Calculations on Ti(NH2)(HI)I2(a) → Ti(NH2)I2(a) + HI(a), TiN(100), N/Ti termination with harmonic transition-state theory on RPBE//rev-vdW-DF2 (remark: a bond is so stretched that an adsorbate may be little more than its pieces; no saddle was found on the path) yield a log10(k1/s⁻¹), forward step, T = 200 °C of 13.0, a log10(k1/s⁻¹), forward step, T = 300 °C of 13.1 and a log10(k1/s⁻¹), forward step, T = 400 °C of 13.1.

Calculations on the reaction CH3OH* + Br* → CH3O* + HBr* on the W(110) surface with harmonic transition-state theory on optB88-vdW//rev-vdW-DF2 (remark: the same calculation in rev-vdW-DF2 missed its lab check on barriers) yield a log10 of the forward rate constant in s⁻¹ at 200 °C, per site at unit coverages of 0.2, a log10 of the forward rate constant in s⁻¹ at 300 °C, per site at unit coverages of 2.3, a log10 of the forward rate constant in s⁻¹ at 400 °C, per site at unit coverages of 3.8 and a log10(k_rev/s⁻¹) at 300 °C, per site at unit coverages of 9.6.

Calculations on *SiClI2 → *SiClI + *I on Mo5Si3(110) (Si-terminated) with harmonic transition-state theory on RPBE//rev-vdW-DF2 (remark: further bonds break past the saddle) yield a log10(k1/s⁻¹), forward step, T = 200 °C of 11.4, a log10(k1/s⁻¹), forward step, T = 300 °C of 11.7, a log10(k1/s⁻¹), forward step, T = 400 °C of 11.8 and a log10(k_rev/s⁻¹) at 300 °C, per site at unit coverages of -0.3.

With harmonic transition-state theory on rev-vdW-DF2, we obtain for the reaction RhCl(CO)2* → RhCl(CO)* + CO* on Al/Rh-terminated RhAl(110) precovered with 15.8 Rh per nm² (1.01 nm² cell) (remark: this method missed its lab check on clean surfaces' barriers; the surface itself rearranges; may be too fast, as any rise to the separated fragments isn't counted) a log10(k1/s⁻¹), forward step, T = 200 °C of 10.7, a log10(k1/s⁻¹), forward step, T = 300 °C of 11.1, a log10(k1/s⁻¹), forward step, T = 400 °C of 11.4 and a log10 of the reaction probability per gas-surface collision at 300 °C of 0.0.

Calculations on the reaction Al(CH3CH(CH2)CH3)2(Cp)* → Al(CH3CH(CH2)CH3)2* + (Cp)* on Al-terminated NiAl(100) with harmonic transition-state theory on optB88-vdW//rev-vdW-DF2 (remark: the same calculation in rev-vdW-DF2 missed its lab check on barriers; a bond is so stretched that an adsorbate may be little more than its pieces; an adsorbate's ring lies on the surface, and has nearly left its metal; the barrier may be far too high, as the path may not begin at the reactant's lowest pose; the path may not begin at the reactant's pose) yield a log10(k1/s⁻¹), forward step, T = 200 °C of -0.5, a log10(k1/s⁻¹), forward step, T = 300 °C of 1.9 and a log10(k1/s⁻¹), forward step, T = 400 °C of 3.5.

Calculations on HCOOH* dissociating to HCO* + OH* on Ru(10-15) carrying 1.8 preadsorbed (EtCp) per square nanometre (supercell area of 1.69 nm²) with harmonic transition-state theory on rev-vdW-DF2 (remark: this method missed its lab check on clean surfaces' barriers; an adsorbed state may be short-lived) yield a log10(k1/s⁻¹), forward step, T = 200 °C of 7.8, a log10(k1/s⁻¹), forward step, T = 300 °C of 8.8 and a log10(k1/s⁻¹), forward step, T = 400 °C of 9.4.

Calculations on the reaction Mo(PhEt)2* → Mo(PhEt)* + PhEt* on Mo(321) precovered with 9.0 NH per nm² (1.67 nm² cell, PhEt: ethylbenzene) with harmonic transition-state theory on optB88-vdW//rev-vdW-DF2 (remark: the same calculation in rev-vdW-DF2 missed its lab check on clean surfaces' barriers; the saddle has no imaginary mode on a rigid slab; the layer rearranges into a higher form than its reference, and a lower one may exist; the search may have missed a lower arrangement of the layer; getting through the layer probably has a higher barrier; may be too fast, as any rise to the separated fragments isn't counted) yield a log10(k1/s⁻¹), forward step, T = 200 °C of 8.3, a log10(k1/s⁻¹), forward step, T = 300 °C of 8.7, a log10(k1/s⁻¹), forward step, T = 400 °C of 9.1 and a log10(reaction probability per collision from the gas) at 300 °C, site blocking by the layer ignored of -1.7.

Calculations on the reaction Ni(CH2CHCH2)2* → Ni(CH2CHCH2)(CH2CHCH)* + H* on Ni-terminated δ-Ni2Si(100) (axes b < a < c) precovered with 2.9 CH2CHCH2 per nm² (supercell area of 1.05 nm²) with harmonic transition-state theory on r2SCAN+rVV10//rev-vdW-DF2 (remark: the same calculation in rev-vdW-DF2 missed its lab check on clean surfaces' barriers; the layer rearranges into a higher form than its reference, and a lower one may exist; may be too fast, as any rise to the separated fragments isn't counted) yield a log10(k1/s⁻¹), forward step, T = 200 °C of 6.1, a log10(k1/s⁻¹), forward step, T = 300 °C of 7.1, a log10(k1/s⁻¹), forward step, T = 400 °C of 7.8 and a log10(reaction probability per collision from the gas) at 300 °C, site blocking by the layer ignored of -2.4.

Calculations on the reaction CuCl* + Si(CH3)3* → Cu* + SiCl(CH3)3* on Cu(111) with harmonic transition-state theory on RPBE//rev-vdW-DF2 (remark: the path's real top is probably higher; only an estimate, as no saddle converged) yield a log10 of the forward rate constant in s⁻¹ at 200 °C, per site at unit coverages of -9.2, a log10 of the forward rate constant in s⁻¹ at 300 °C, per site at unit coverages of -5.5, a log10 of the forward rate constant in s⁻¹ at 400 °C, per site at unit coverages of -2.9 and a log10(k_rev/s⁻¹) at 300 °C, per site at unit coverages of -8.0.

With harmonic transition-state theory on RPBE//rev-vdW-DF2, we obtain for the elementary step SiH2Cl2* → SiH2Cl* + Cl* on the Cl-precovered (9.2 per nm²) Si-terminated TaSi2(10-12) surface (supercell area of 1.53 nm²) (remark: the surface itself rearranges; the layer rearranges into a lower form than its reference; it may split as it lands; the layer has a lower arrangement that the search missed; counts from the reactant's rearranged layer; the top may be too high, as its layer is in a higher form than the reactant's; may include a further rebuilding of the surface; the layer is metastable; only an estimate, as no saddle converged; the reactant is unbound in this method, so this means little) a log10(k1/s⁻¹), forward step, T = 200 °C of -32.1, a log10(k1/s⁻¹), forward step, T = 300 °C of -24.8 and a log10(k1/s⁻¹), forward step, T = 400 °C of -19.6.

Calculations on the reaction ZrCpCl2* → ZrCl2* + (Cp)* on Al-terminated D023-ZrAl3(110) with harmonic transition-state theory on RPBE//rev-vdW-DF2 (remark: only an estimate, as no saddle converged) yield a log10(k1/s⁻¹), forward step, T = 200 °C of -2.4, a log10(k1/s⁻¹), forward step, T = 300 °C of 0.5, a log10(k1/s⁻¹), forward step, T = 400 °C of 2.5 and a log10(k_rev/s⁻¹) at 300 °C, per site at unit coverages of 4.4.

With harmonic transition-state theory on RPBE//rev-vdW-DF2, we obtain for the elementary step SiHCl3* → SiCl3* + H* on CoSi(100) (Co/Si termination, Si precoverage 13.7 nm⁻²) (supercell area of 1.17 nm²) (remark: may be too fast, as any rise to the separated fragments isn't counted; the reactant is unbound in this method, so this means little) a log10(k1/s⁻¹), forward step, T = 200 °C of 2.9, a log10(k1/s⁻¹), forward step, T = 300 °C of 4.6 and a log10(k1/s⁻¹), forward step, T = 400 °C of 5.8.

Calculations on the reaction SiH3N(CH3)2* → N(CH3)2* + SiH3* on Si-terminated Mo3Si(110) precovered with 3.7 N(CH3)2 per nm² (supercell area of 1.35 nm²) with harmonic transition-state theory on rev-vdW-DF2 (remark: this method missed its lab check on clean surfaces' barriers; the layer rearranges into a higher form than its reference, and a lower one may exist; the search may have missed a lower arrangement of the layer; may be too fast, as any rise to the separated fragments isn't counted) yield a log10(k1/s⁻¹), forward step, T = 200 °C of -2.7, a log10(k1/s⁻¹), forward step, T = 300 °C of -0.2 and a log10(k1/s⁻¹), forward step, T = 400 °C of 1.6.

Calculations on the reaction Ir(C2H4)2(Cp)* → Ir(C2H4)2* + (Cp)* on Ir(211) precovered with 7.7 NH per nm² (supercell area of 1.82 nm²) with harmonic transition-state theory on r2SCAN+rVV10//rev-vdW-DF2 (remark: the same calculation in rev-vdW-DF2 missed its lab check on clean surfaces' barriers; an adsorbate's ring lies on the surface, and has nearly left its metal; may be too fast, as any rise to the separated fragments isn't counted) yield a log10(k1/s⁻¹), forward step, T = 200 °C of 11.6, a log10(k1/s⁻¹), forward step, T = 300 °C of 11.9 and a log10(k1/s⁻¹), forward step, T = 400 °C of 12.2.

Calculations on the reaction Ti(CH3)2Cp2* → Ti(CH3)Cp2* + CH3* on Si-terminated C54-TiSi2(111) precovered with 17.6 Ti per nm² (1.82 nm² cell) with harmonic transition-state theory on RPBE//rev-vdW-DF2 (remark: the program warned about an electronic state; it may split as it lands; a lower path, on which other bonds change too, may exist; only an estimate, as no saddle converged; may be too fast, as any rise to the separated fragments isn't counted) yield a log10(k1/s⁻¹), forward step, T = 200 °C of 10.9, a log10(k1/s⁻¹), forward step, T = 300 °C of 11.6 and a log10(k1/s⁻¹), forward step, T = 400 °C of 12.0.

Calculations on the dissociation of BH2N(C(CH3)(NCH3))(CH3)* into Me-amd* and BH2* on Co(0001) (Me-amd: N,N'-dimethylacetamidinate) with harmonic transition-state theory on optB88-vdW//rev-vdW-DF2 (remark: the same calculation in rev-vdW-DF2 missed its lab check on barriers; a lower, chelated state may have been missed) yield a log10(k1/s⁻¹), forward step, T = 200 °C of 5.4, a log10(k1/s⁻¹), forward step, T = 300 °C of 6.9 and a log10(k1/s⁻¹), forward step, T = 400 °C of 7.9.

Calculations on CF3C(O)CCOH(a) → CF3C(O)CCO(a) + H(a) on the Rh(100) facet with harmonic transition-state theory on RPBE//rev-vdW-DF2 yield a log10(k1/s⁻¹), forward step, T = 200 °C of 2.0, a log10(k1/s⁻¹), forward step, T = 300 °C of 4.0, a log10(k1/s⁻¹), forward step, T = 400 °C of 5.5, a log10(k_rev/s⁻¹) at 300 °C, per site at unit coverages of 2.7 and a log10 of the reaction probability per gas-surface collision at 300 °C of 0.0.

With harmonic transition-state theory on rev-vdW-DF2, we obtain for the reaction SiHI3* → SiI3* + H* on Si-terminated ZrSi2(021) (axes c < a < b) (remark: this method missed its lab check on barriers; the path may rise further; only an estimate, as no saddle converged) a log10(k1/s⁻¹), forward step, T = 200 °C of 11.1, a log10(k1/s⁻¹), forward step, T = 300 °C of 11.3, a log10(k1/s⁻¹), forward step, T = 400 °C of 11.5, a log10(k_rev/s⁻¹) at 300 °C, per site at unit coverages of -0.2 and a log10 of the reaction probability per gas-surface collision at 300 °C of 0.0.

Calculations on the reaction Cu(hfac)(cod)* → Cu(hfac)* + cod* on Al-terminated θ-CuAl2(001) precovered with 1.6 hfac per nm² (1.83 nm² cell, cod: 1,5-cyclooctadiene, hfac: hexafluoroacetylacetonate) with harmonic transition-state theory on r2SCAN+rVV10//rev-vdW-DF2 (remark: the same calculation in rev-vdW-DF2 missed its lab check on clean surfaces' barriers; the surface itself rearranges; the layer rearranges into a higher form than its reference, and a lower one may exist; an adsorbed state may be short-lived; it may split as it lands; the barrier may be far too high, as the path may not begin at the reactant's lowest pose; may be too fast, as any rise to the separated fragments isn't counted; further bonds break past the saddle) yield a log10(k1/s⁻¹), forward step, T = 200 °C of -4.3, a log10(k1/s⁻¹), forward step, T = 300 °C of -1.1 and a log10(k1/s⁻¹), forward step, T = 400 °C of 1.1.

With harmonic transition-state theory on rev-vdW-DF2, we obtain for the reaction HF* → F* + H* on Si-terminated IrSi(011) (axes b < a < c) precovered with 10.2 F per nm² (supercell area of 1.57 nm²) (remark: this method missed its lab check on clean surfaces' barriers; the surface itself rearranges; the layer rearranges into a lower form than its reference; an adsorbed state may be short-lived; the layer has a lower arrangement that the search missed; counts from the reactant's rearranged layer; the search may have missed a lower arrangement of the layer; may include a further rebuilding of the surface) a log10(k1/s⁻¹), forward step, T = 200 °C of 5.2, a log10(k1/s⁻¹), forward step, T = 300 °C of 6.4 and a log10(k1/s⁻¹), forward step, T = 400 °C of 7.2.

Calculations on the reaction Hf(N(CH3)2)4* + H* → Hf(N(CH3)2)3* + HN(CH3)2* on Si-terminated HfSi(210) (axes b < c < a) with harmonic transition-state theory on r2SCAN+rVV10//rev-vdW-DF2 (remark: the same calculation in rev-vdW-DF2 missed its lab check on barriers; the saddle is only one stage's, and another may be higher; DFT didn't follow the whole path) yield a log10 of the forward rate constant in s⁻¹ at 200 °C, per site at unit coverages of 1.5, a log10 of the forward rate constant in s⁻¹ at 300 °C, per site at unit coverages of 3.6, a log10 of the forward rate constant in s⁻¹ at 400 °C, per site at unit coverages of 5.0 and a log10(k_rev/s⁻¹) at 300 °C, per site at unit coverages of -5.1.

With harmonic transition-state theory on optB88-vdW//rev-vdW-DF2, we obtain for the reaction Ru(Me-amd)2(CO)2* → Ru(Me-amd)(CO)2* + Me-amd* on Ru/Si-terminated CsCl-type RuSi(110) (Me-amd: N,N'-dimethylacetamidinate) (remark: the same calculation in rev-vdW-DF2 missed its lab check on barriers; the path may rise further; only an estimate, as no saddle converged) a log10(k1/s⁻¹), forward step, T = 200 °C of 7.4, a log10(k1/s⁻¹), forward step, T = 300 °C of 8.2, a log10(k1/s⁻¹), forward step, T = 400 °C of 8.8, a log10(k_rev/s⁻¹) at 300 °C, per site at unit coverages of -12.2 and a log10 of the reaction probability per gas-surface collision at 300 °C of -2.3.

Calculations on the reaction HfCp2(NH)Cl* → HfCp2Cl* + NH* on Hf/N-terminated HfN(100) with harmonic transition-state theory on rev-vdW-DF2 (remark: this method missed its lab check on barriers; a lower path, on which other bonds change too, may exist; the barrier may be too low, as DFT didn't follow the whole path; the barrier may be far too high, as the path may not begin at the reactant's lowest pose) yield a log10(k1/s⁻¹), forward step, T = 200 °C of -9.8, a log10(k1/s⁻¹), forward step, T = 300 °C of -5.9, a log10(k1/s⁻¹), forward step, T = 400 °C of -3.2 and a log10(k_rev/s⁻¹) at 300 °C, per site at unit coverages of 2.2.

With harmonic transition-state theory on r2SCAN+rVV10//rev-vdW-DF2, we obtain for the elementary step NH3(ads) + I(ads) → NH2(ads) + HI(ads) on ScSi(010) (Sc/Si termination, axes c < a < b) (remark: the same calculation in rev-vdW-DF2 missed its lab check on barriers; a lower path, on which other bonds change too, may exist) a log10 of the forward rate constant in s⁻¹ at 200 °C, per site at unit coverages of -11.1, a log10 of the forward rate constant in s⁻¹ at 300 °C, per site at unit coverages of -6.9, a log10 of the forward rate constant in s⁻¹ at 400 °C, per site at unit coverages of -3.9 and a log10(k_rev/s⁻¹) at 300 °C, per site at unit coverages of 9.0.

With harmonic transition-state theory on rev-vdW-DF2, we obtain for MoCl4* + SiI3* → MoCl3* + SiClI3* on the Mo/Si-terminated tetragonal MoSi2(110) surface (remark: this method missed its lab check on barriers) a log10 of the forward rate constant in s⁻¹ at 200 °C, per site at unit coverages of -0.9, a log10 of the forward rate constant in s⁻¹ at 300 °C, per site at unit coverages of 1.6, a log10 of the forward rate constant in s⁻¹ at 400 °C, per site at unit coverages of 3.3 and a log10(k_rev/s⁻¹) at 300 °C, per site at unit coverages of 9.0.

With harmonic transition-state theory on rev-vdW-DF2, we obtain for the Al(CH3)3* + CuCl* → Al(CH3)3Cl* + Cu* step on the (001) facet of the η2 phase of CuAl with Al/Cu termination, Miller indices referred to axes b < c < a (remark: this method missed its lab check on barriers; only an estimate, as no saddle converged; further bonds break past the saddle) a log10 of the forward rate constant in s⁻¹ at 200 °C, per site at unit coverages of 5.6, a log10 of the forward rate constant in s⁻¹ at 300 °C, per site at unit coverages of 7.0, a log10 of the forward rate constant in s⁻¹ at 400 °C, per site at unit coverages of 7.9 and a log10(k_rev/s⁻¹) at 300 °C, per site at unit coverages of 10.6.

Calculations on the reaction CH2CHCHC* → CHCHCHC* + H* on Al-terminated Ni2Al3(10-11) with harmonic transition-state theory on rev-vdW-DF2 (remark: this method missed its lab check on barriers) yield a log10(k1/s⁻¹), forward step, T = 200 °C of 4.7, a log10(k1/s⁻¹), forward step, T = 300 °C of 6.1, a log10(k1/s⁻¹), forward step, T = 400 °C of 7.1 and a log10(k_rev/s⁻¹) at 300 °C, per site at unit coverages of 5.5.

Calculations on WO2Cl2* → WOCl2* + O* on tetragonal WSi2(112), Si-terminated, 4.8 CH3 nm⁻² precoverage (supercell area of 1.24 nm²) with harmonic transition-state theory on r2SCAN+rVV10//rev-vdW-DF2 (remark: the same calculation in rev-vdW-DF2 missed its lab check on clean surfaces' barriers; the surface itself rearranges; the layer rearranges into a higher form than its reference, and a lower one may exist; the saddle has no imaginary mode on a rigid slab; may be too fast, as any rise to the separated fragments isn't counted) yield a log10(k1/s⁻¹), forward step, T = 200 °C of 9.4, a log10(k1/s⁻¹), forward step, T = 300 °C of 9.9 and a log10(k1/s⁻¹), forward step, T = 400 °C of 10.3.

Calculations on the reaction Ni(CH2CHCH2)(Cp)* → Ni(Cp)* + CH2CHCH2* on Ni/Si-terminated NiSi(111) precovered with 7.8 Ni per nm² (supercell area of 1.16 nm²) with harmonic transition-state theory on optB88-vdW//rev-vdW-DF2 (remark: the same calculation in rev-vdW-DF2 missed its lab check on clean surfaces' barriers; an adsorbed state may be short-lived; the barrier may be far too high, as the top wasn't joined to the reactant; a lower path, on which other bonds change too, may exist; no saddle, as the path falls straight to the products; may be too fast, as any rise to the separated fragments isn't counted) yield a log10(k1/s⁻¹), forward step, T = 200 °C of 10.7, a log10(k1/s⁻¹), forward step, T = 300 °C of 11.0 and a log10(k1/s⁻¹), forward step, T = 400 °C of 11.3.

With harmonic transition-state theory on RPBE//rev-vdW-DF2, we obtain for the reaction Co(iPr-dad)2* → Co(CH3CH(CH3)NCHCNCH(CH3)CH3)(iPr-dad)* + H* on Si-terminated CoSi2(111) precovered with 2.0 N(CH3)2 per nm² (1.49 nm² cell, iPr-dad: 1,4-diisopropyl-1,4-diazabutadiene) (remark: the barrier may be too high, as the path starts above the reactants' lowest state; may be too fast, as any rise to the separated fragments isn't counted; the reactant is unbound in this method, so this means little) a log10(k1/s⁻¹), forward step, T = 200 °C of -1.8, a log10(k1/s⁻¹), forward step, T = 300 °C of 0.6 and a log10(k1/s⁻¹), forward step, T = 400 °C of 2.3.